Calculated properties

VHf2NbC4 (P-1, no. 2), Cl atom occupying a C lattice site (Cl(C)) (next to 3 Hf, 1 Nb and 2 V), 1 in 16; r2SCAN+SOC (remark: doubtful: it includes the strain energy of another functional's geometry); substitutional energy 0.2 eV
CaS2O6, Sc atom occupying a Ca lattice site (Sc(Ca)) in a sheet, 1 in 4; SevenNet-0 (machine-learned potential); substitutional energy -0.5 eV
Co2WSi2 (I4/mmm, no. 139), Ti atom occupying a W lattice site (Ti(W)), 1 in 5; hybrid DFT (HSE06); substitutional energy -2.9 eV
MgSc4PdCu2 (R-3m, no. 166), Au atom occupying a Pd lattice site (Au(Pd)), 1 in 4; SevenNet-l3i5 (machine-learned potential); substitutional energy 0.2 eV
Hf2TiCrN4 (I-4m2, no. 119), W atom occupying a Cr lattice site (W(Cr)), 1 in 4; PET-OMat-S (machine-learned potential); substitutional energy 0.7 eV
Zn2Si3O8 (C2/m, no. 12), H atom occupying an O lattice site (H(O)) (site 1 of 4), 1 in 24; DFT-PBEsol; substitutional energy 5.9 eV
L12 FePd3, Be atom occupying a Pd lattice site (Be(Pd)), 1 in 24; hybrid DFT (HSE06) (remark: doubtful: it includes the strain energy of another functional's geometry); substitutional energy -0.3 eV
In5Ga3Se8 (P3m1, no. 156), Zn atom occupying an In lattice site (Zn(In)) (site 5 of 5), 1 in 15; r2SCAN+D4 (remark: doubtful: it includes the strain energy of another functional's geometry); substitutional energy 0.8 eV